Relaxed structures from a DFT study of Os on W's site at the 1/2⟨111⟩ edge dislocation in W (Im-3m)

They can include metastable forms and reference structures, such as a clean host or a free molecule. Learned potentials proposed many of the starting structures, and made any amorphous part.

The defect in the dipole's cell (OsW608), relaxed in PBEsol with the first 428 atoms held:
609
Lattice="39.8148 0 0 0.4843 31.2347 -2.5757 0 0 7.7272" pbc="T T T"
W 0.711 15.689 -1.291
W 3.355 15.82 -1.294
W 6.01 15.929 -1.294
W 14.012 15.882 -1.284
W 8.679 15.984 -1.291
W 11.351 15.967 -1.287
W 27.293 19.743 -1.307
W 29.903 19.706 -1.28
W 32.508 19.807 -1.268
W 24.691 19.888 -1.308
W 22.074 20.048 -1.298
W 35.114 19.969 -1.275
W 37.748 20.111 -1.284
W 0.592 20.234 -1.29
W 19.429 20.182 -1.291
W 3.272 20.339 -1.292
W 16.762 20.297 -1.286
W 5.967 20.417 -1.292
W 11.377 20.444 -1.288
W 14.076 20.389 -1.286
W 8.672 20.455 -1.29
W 28.317 24.322 -1.302
W 25.301 24.433 -1.316
W 34.634 24.493 -1.264
W 22.467 24.559 -1.307
W 37.432 24.606 -1.277
W 0.388 24.712 -1.285
W 19.688 24.675 -1.297
W 3.152 24.807 -1.289
W 16.925 24.777 -1.291
W 5.909 24.88 -1.291
W 8.663 24.918 -1.29
W 11.415 24.911 -1.289
W 14.168 24.861 -1.289
W 28.538 28.661 -1.29
W 31.413 28.692 -1.287
W 25.661 28.755 -1.287
W 34.294 28.822 -1.287
W 22.781 28.905 -1.29
W 19.92 29.047 -1.291
W 37.164 28.962 -1.287
W 40.011 29.091 -1.287
W 3.028 29.21 -1.289
W 17.08 29.177 -1.29
W 5.849 29.31 -1.29
W 14.257 29.289 -1.29
W 8.653 29.368 -1.291
W 11.45 29.361 -1.29
W 31.744 24.36 -1.244
W 5.374 9.097 -0.057
W 7.901 9.272 -0.063
W 26.541 22.045 -0.076
W 0.574 0.068 -0.001
W 17.627 0.074 -0.002
W 3.426 0.197 -0.001
W 14.772 0.211 -0.003
W 6.273 0.311 -0.003
W 11.928 0.324 0
W 9.102 0.365 -0.002
W 34.573 4.195 0
W 37.372 4.295 -0.003
W 0.37 4.408 -0.006
W 3.21 4.536 -0.01
W 6.105 4.687 -0.01
W 12.079 4.715 -0.001
W 9.093 4.819 0
W 37.193 8.722 -0.002
W 39.901 8.827 -0.008
W 2.76 8.949 -0.023
W 10.375 9.293 0.041
W 37.052 13.234 0.002
W 39.701 13.363 0
W 2.523 13.502 -0.004
W 5.157 13.643 -0.005
W 7.801 13.742 -0.004
W 13.098 13.666 0.002
W 10.452 13.753 0
W 31.679 17.526 0.002
W 34.318 17.644 0.003
W 36.952 17.787 0.001
W 18.472 17.949 0.001
W 39.592 17.923 -0.003
W 2.43 18.047 -0.005
W 5.097 18.148 -0.005
W 15.82 18.071 0.002
W 7.779 18.21 -0.003
W 10.468 18.217 0
W 13.151 18.166 0.002
W 29.042 21.943 -0.008
W 23.981 22.227 -0.038
W 34.084 22.199 0.041
W 36.724 22.337 0.015
W 21.334 22.366 -0.014
W 18.644 22.481 -0.005
W 39.41 22.452 0.003
W 2.308 22.552 -0.002
W 5.031 22.632 -0.004
W 15.933 22.578 -0.001
W 7.758 22.681 -0.003
W 10.486 22.687 -0.001
W 13.212 22.651 0
W 27.516 26.477 0.012
W 30.499 26.459 -0.01
W 24.566 26.638 -0.007
W 33.462 26.607 0.008
W 21.699 26.785 -0.009
W 36.336 26.751 0.008
W 18.875 26.91 -0.005
W 39.164 26.873 0.003
W 2.158 26.983 0
W 16.072 27.02 -0.002
W 4.952 27.076 -0.002
W 7.733 27.134 -0.003
W 10.508 27.145 -0.002
W 13.285 27.104 -0.001
W 33.269 30.965 0
W 36.119 31.087 -0.002
W 38.972 31.217 -0.001
W 12.895 9.13 0.063
W 31.534 22.019 0.076
W 7.845 6.914 1.249
W 33.685 1.962 1.288
W 36.509 2.071 1.286
W 39.346 2.193 1.285
W 2.385 2.325 1.284
W 13.895 2.44 1.286
W 5.261 2.468 1.286
W 8.141 2.579 1.282
W 11.014 2.568 1.288
W 36.365 6.465 1.286
W 39.13 6.564 1.281
W 2.091 6.674 1.271
W 4.908 6.789 1.259
W 11.331 6.902 1.325
W 36.219 10.936 1.29
W 38.894 11.047 1.287
W 1.731 11.175 1.279
W 4.355 11.326 1.27
W 6.958 11.479 1.267
W 9.565 11.543 1.288
W 12.173 11.461 1.306
W 33.473 15.345 1.292
W 36.124 15.464 1.291
W 38.766 15.598 1.287
W 1.592 15.734 1.284
W 14.896 15.844 1.292
W 4.239 15.86 1.281
W 12.24 15.945 1.29
W 6.899 15.955 1.283
W 9.57 15.986 1.287
W 28.16 19.714 1.275
W 30.771 19.728 1.302
W 25.556 19.831 1.266
W 33.374 19.86 1.307
W 22.949 19.998 1.275
W 35.988 20.02 1.298
W 20.313 20.139 1.283
W 38.631 20.154 1.289
W 1.483 20.271 1.284
W 17.653 20.261 1.288
W 4.169 20.369 1.283
W 6.868 20.435 1.285
W 12.278 20.431 1.289
W 14.973 20.361 1.29
W 9.574 20.457 1.287
W 29.625 24.324 1.299
W 26.275 24.381 1.25
W 32.724 24.407 1.321
W 23.402 24.52 1.266
W 35.573 24.531 1.308
W 20.612 24.637 1.277
W 38.357 24.643 1.295
W 1.309 24.746 1.289
W 17.845 24.745 1.283
W 4.072 24.835 1.286
W 15.086 24.836 1.286
W 6.828 24.898 1.285
W 9.58 24.921 1.286
W 12.332 24.899 1.287
W 26.622 28.713 1.289
W 29.496 28.659 1.29
W 32.372 28.73 1.287
W 23.739 28.855 1.287
W 35.253 28.87 1.289
W 20.871 29.001 1.285
W 38.115 29.006 1.289
W 1.141 29.131 1.288
W 18.025 29.135 1.285
W 3.97 29.246 1.286
W 6.786 29.336 1.285
W 12.383 29.343 1.285
W 15.196 29.255 1.286
W 9.586 29.374 1.285
W 3.644 8.994 2.544
W 6.228 9.16 2.504
W 8.746 9.3 2.54
W 27.375 21.99 2.507
W 24.843 22.174 2.525
W 1.525 0.112 2.575
W 4.377 0.238 2.574
W 15.724 0.166 2.573
W 7.218 0.338 2.571
W 12.874 0.291 2.574
W 10.042 0.362 2.574
W 35.505 4.226 2.575
W 38.308 4.331 2.572
W 1.313 4.449 2.568
W 4.167 4.583 2.566
W 7.089 4.737 2.574
W 13.058 4.661 2.581
W 10.076 4.81 2.566
W 38.098 8.755 2.572
W 0.982 8.865 2.564
W 11.222 9.255 2.642
W 35.28 13.158 2.579
W 37.936 13.276 2.577
W 0.766 13.408 2.574
W 3.401 13.55 2.571
W 13.976 13.623 2.578
W 6.037 13.683 2.571
W 11.336 13.732 2.577
W 8.685 13.758 2.573
W 32.56 17.559 2.578
W 35.196 17.692 2.578
W 37.831 17.834 2.575
W 0.66 17.966 2.572
W 16.705 18.033 2.577
W 3.317 18.084 2.57
W 14.043 18.138 2.578
W 5.99 18.174 2.571
W 8.675 18.219 2.573
W 11.364 18.205 2.576
W 29.852 21.943 2.608
W 32.369 22.081 2.645
W 34.953 22.248 2.605
W 22.222 22.323 2.556
W 19.544 22.444 2.569
W 37.614 22.377 2.585
W 0.498 22.487 2.577
W 16.838 22.548 2.574
W 3.215 22.581 2.572
W 14.12 22.63 2.576
W 5.939 22.653 2.572
W 8.667 22.688 2.573
W 11.395 22.68 2.575
W 28.518 26.434 2.583
W 31.505 26.505 2.575
W 25.536 26.583 2.568
W 22.649 26.739 2.566
W 34.427 26.659 2.583
W 37.282 26.793 2.581
W 19.814 26.871 2.57
W 40.102 26.911 2.577
W 3.09 27.016 2.574
W 17.005 26.986 2.572
W 5.88 27.1 2.573
W 8.658 27.144 2.573
W 11.433 27.137 2.574
W 14.212 27.08 2.574
W 31.377 30.904 2.578
W 34.218 31.004 2.575
W 37.07 31.13 2.574
W 3.022 6.712 3.841
W 5.87 6.835 3.829
W 5.223 11.382 3.842
W 7.826 11.514 3.846
W 26.424 19.783 3.842
W 23.821 19.945 3.847
W 27.263 24.342 3.824
W 24.346 24.479 3.839
W 21.538 24.598 3.849
W 34.625 1.996 3.863
W 37.454 2.111 3.861
W 0.48 2.236 3.86
W 3.342 2.372 3.86
W 14.856 2.39 3.862
W 6.223 2.512 3.862
W 11.973 2.532 3.86
W 9.099 2.584 3.859
W 37.286 6.497 3.86
W 0.238 6.599 3.854
W 8.96 6.919 3.85
W 12.319 6.864 3.899
W 37.113 10.971 3.865
W 39.78 11.088 3.86
W 2.609 11.222 3.852
W 13.041 11.413 3.883
W 10.437 11.53 3.874
W 34.358 15.382 3.868
W 37.005 15.508 3.865
W 39.646 15.643 3.862
W 2.473 15.778 3.858
W 15.778 15.802 3.867
W 5.124 15.897 3.857
W 13.127 15.916 3.867
W 7.788 15.974 3.86
W 10.46 15.981 3.864
W 29.031 19.7 3.86
W 31.639 19.763 3.882
W 34.242 19.916 3.879
W 21.195 20.095 3.856
W 36.866 20.067 3.87
W 18.542 20.222 3.863
W 39.518 20.195 3.863
W 2.377 20.306 3.859
W 15.868 20.331 3.865
W 5.068 20.395 3.859
W 7.77 20.447 3.861
W 13.178 20.412 3.865
W 10.476 20.453 3.863
W 30.748 24.329 3.899
W 33.686 24.453 3.89
W 36.505 24.568 3.879
W 18.767 24.71 3.857
W 39.28 24.678 3.868
W 2.231 24.778 3.863
W 16.005 24.808 3.861
W 4.99 24.859 3.861
W 7.746 24.911 3.861
W 10.498 24.919 3.862
W 13.25 24.882 3.862
W 27.58 28.676 3.862
W 30.454 28.664 3.868
W 24.7 28.804 3.863
W 33.333 28.774 3.864
W 36.209 28.917 3.865
W 21.824 28.954 3.861
W 39.063 29.049 3.864
W 18.971 29.092 3.86
W 2.086 29.171 3.863
W 16.137 29.217 3.861
W 4.91 29.28 3.861
W 13.319 29.319 3.861
W 7.72 29.356 3.861
W 10.518 29.371 3.861
W 16.676 0.12 5.149
W 5.325 0.277 5.149
W 13.822 0.253 5.149
W 8.161 0.356 5.148
W 36.438 4.259 5.149
W 39.246 4.369 5.146
W 2.259 4.491 5.142
W 5.133 4.634 5.141
W 11.078 4.768 5.137
W 39.001 8.79 5.146
W 1.873 8.905 5.135
W 4.513 9.043 5.108
W 7.064 9.223 5.073
W 1.645 13.455 5.149
W 4.278 13.598 5.146
W 6.918 13.717 5.147
W 38.711 17.879 5.149
W 1.544 18.008 5.147
W 4.206 18.118 5.146
W 6.884 18.195 5.147
W 28.222 21.951 5.107
W 25.703 22.115 5.086
W 23.107 22.277 5.124
W 20.442 22.406 5.141
W 17.742 22.515 5.148
W 4.122 22.608 5.147
W 6.848 22.669 5.148
W 29.501 26.424 5.149
W 23.604 26.691 5.143
W 20.755 26.829 5.144
W 17.939 26.949 5.147
W 6.806 27.119 5.148
W 9.583 27.148 5.149
W 15.141 27.052 5.149
W 39.438 0.025 5.15
W 2.475 0.155 5.151
W 10.984 0.347 5.151
W 14.028 4.606 5.156
W 8.095 4.783 5.159
W 36.287 8.69 5.151
W 12.057 9.2 5.225
W 9.556 9.3 5.156
W 36.167 13.195 5.154
W 38.819 13.319 5.152
W 12.218 13.703 5.154
W 9.568 13.762 5.15
W 33.439 17.599 5.154
W 36.074 17.739 5.153
W 17.589 17.992 5.153
W 14.932 18.106 5.154
W 9.572 18.221 5.15
W 12.259 18.189 5.153
W 30.696 21.97 5.212
W 33.223 22.145 5.207
W 35.836 22.293 5.172
W 38.511 22.415 5.157
W 1.403 22.52 5.151
W 15.027 22.606 5.151
W 9.577 22.69 5.15
W 12.304 22.668 5.151
W 26.515 26.529 5.15
W 32.489 26.555 5.159
W 35.384 26.706 5.16
W 38.225 26.834 5.155
W 1.223 26.947 5.152
W 4.022 27.047 5.15
W 12.358 27.123 5.15
W 32.322 30.931 5.152
W 35.168 31.045 5.15
W 38.021 31.173 5.15
W 35.567 2.032 6.438
W 38.399 2.151 6.436
W 1.431 2.28 6.436
W 4.301 2.42 6.437
W 12.933 2.49 6.436
W 7.182 2.55 6.436
W 10.057 2.582 6.439
W 35.444 6.435 6.438
W 38.208 6.53 6.435
W 1.163 6.636 6.426
W 3.961 6.749 6.413
W 6.849 6.882 6.393
W 35.324 10.903 6.442
W 38.005 11.008 6.439
W 0.849 11.131 6.433
W 3.483 11.273 6.424
W 6.089 11.435 6.417
W 8.694 11.537 6.429
W 35.241 15.422 6.443
W 37.886 15.553 6.44
W 13.293 6.811 6.466
W 10.273 6.922 6.451
W 11.304 11.501 6.455
W 19.299 15.62 -1.288
W 16.66 15.758 -1.285
W 26.238 4.118 -0.003
W 29.011 4.097 0.001
W 31.788 4.123 0.001
W 23.456 4.194 0.001
W 20.663 4.301 0.006
W 17.842 4.416 0.004
W 14.991 4.553 0.006
W 23.568 8.638 -0.013
W 26.281 8.575 0.023
W 29.016 8.553 0.003
W 31.747 8.574 0.003
W 34.472 8.634 0.002
W 20.864 8.727 -0.005
W 18.157 8.838 0.006
W 15.49 8.967 0.025
W 29.023 13.02 0
W 31.712 13.047 0.002
W 23.666 13.133 -0.003
W 26.338 13.056 -0.006
W 34.389 13.124 0.003
W 21.011 13.245 0.001
W 18.366 13.383 -0.002
W 15.732 13.527 0.002
W 26.379 17.54 -0.004
W 29.028 17.48 -0.001
W 23.743 17.666 -0.005
W 21.111 17.812 -0.002
W 27.61 30.897 -0.001
W 30.435 30.886 0.002
W 24.773 30.991 0.001
W 21.92 31.124 0
W 25.276 1.926 1.288
W 28.078 1.872 1.288
W 30.874 1.888 1.288
W 22.459 2.028 1.289
W 19.625 2.154 1.288
W 16.771 2.291 1.288
W 28.094 6.327 1.292
W 30.848 6.333 1.289
W 25.347 6.355 1.284
W 33.605 6.383 1.289
W 19.833 6.536 1.292
W 22.606 6.451 1.296
W 17.059 6.645 1.299
W 14.25 6.765 1.31
W 25.421 10.836 1.281
W 28.115 10.787 1.29
W 30.824 10.795 1.289
W 33.528 10.847 1.291
W 22.74 10.896 1.29
W 20.057 11.019 1.287
W 17.403 11.149 1.292
W 14.777 11.299 1.301
W 25.469 15.326 1.283
W 28.135 15.261 1.285
W 30.807 15.268 1.289
W 22.818 15.44 1.283
W 20.179 15.574 1.286
W 17.54 15.713 1.29
W 18.58 0.028 2.575
W 27.16 4.109 2.575
W 29.936 4.1 2.577
W 32.714 4.143 2.577
W 24.384 4.168 2.576
W 21.593 4.261 2.577
W 18.784 4.375 2.579
W 15.947 4.505 2.582
Os 24.476 8.613 2.575
W 27.208 8.56 2.577
W 29.931 8.555 2.58
W 32.654 8.59 2.579
W 21.752 8.694 2.574
W 35.38 8.661 2.577
W 19.05 8.8 2.577
W 16.377 8.921 2.592
W 13.754 9.07 2.624
W 27.23 13.034 2.573
W 29.919 13.022 2.576
W 24.553 13.1 2.572
W 32.605 13.068 2.578
W 21.893 13.207 2.573
W 19.245 13.338 2.574
W 16.609 13.478 2.577
W 27.26 17.51 2.572
W 29.912 17.484 2.576
W 24.62 17.62 2.571
W 21.989 17.764 2.573
W 19.353 17.904 2.576
W 28.553 30.882 2.576
W 25.72 30.954 2.576
W 22.871 31.078 2.577
W 20.017 31.217 2.575
W 26.211 1.901 3.864
W 29.008 1.871 3.865
W 31.809 1.907 3.864
W 23.4 1.99 3.864
W 20.571 2.11 3.864
W 17.726 2.244 3.864
W 29.012 6.324 3.864
W 31.768 6.345 3.866
W 23.508 6.4 3.869
W 26.25 6.36 3.857
W 34.522 6.407 3.864
W 20.755 6.501 3.863
W 17.986 6.607 3.872
W 15.193 6.724 3.883
W 26.305 10.795 3.855
W 29.019 10.784 3.863
W 31.727 10.808 3.867
W 23.621 10.887 3.863
W 34.425 10.873 3.867
W 20.947 10.981 3.859
W 18.285 11.104 3.866
W 15.648 11.246 3.874
W 26.356 15.297 3.859
W 29.025 15.254 3.863
W 31.697 15.287 3.866
W 23.701 15.398 3.858
W 21.057 15.53 3.861
W 18.419 15.667 3.864
W 28.082 4.104 5.148
W 22.675 8.665 5.128
W 28.123 13.019 5.146
W 25.442 13.073 5.147
W 20.125 13.293 5.149
W 28.144 17.489 5.149
W 25.499 17.576 5.147
W 22.865 17.716 5.148
W 26.667 30.92 5.15
W 25.31 4.142 5.15
W 30.861 4.109 5.153
W 22.523 4.222 5.155
W 33.643 4.167 5.152
W 19.722 4.335 5.154
W 16.897 4.459 5.158
W 25.386 8.592 5.161
W 28.101 8.555 5.157
W 30.835 8.562 5.155
W 33.565 8.61 5.154
W 19.955 8.763 5.151
W 17.263 8.878 5.162
W 14.617 9.017 5.187
W 30.815 13.031 5.153
W 33.499 13.094 5.154
W 22.775 13.176 5.15
W 17.486 13.431 5.151
W 14.855 13.576 5.154
W 30.795 17.499 5.153
W 20.233 17.858 5.151
W 29.493 30.878 5.152
W 23.823 31.035 5.152
W 20.968 31.17 5.152
W 27.145 1.884 6.44
W 29.941 1.876 6.439
W 32.745 1.933 6.44
W 24.338 1.955 6.439
W 21.515 2.069 6.44
W 18.677 2.199 6.442
W 15.815 2.34 6.439
W 27.178 6.334 6.441
W 29.93 6.325 6.442
W 24.429 6.387 6.44
W 32.685 6.363 6.441
W 21.675 6.469 6.44
W 18.91 6.57 6.445
W 24.52 10.849 6.436
W 27.215 10.796 6.439
W 29.922 10.787 6.441
W 32.627 10.825 6.442
W 21.838 10.944 6.434
W 19.17 11.061 6.438
W 16.525 11.195 6.447
W 27.244 15.274 6.436
W 29.916 15.256 6.439
W 32.585 15.313 6.443
W 24.584 15.362 6.434
W 21.938 15.483 6.435
W 16.13 6.686 6.455
W 13.907 11.356 6.457
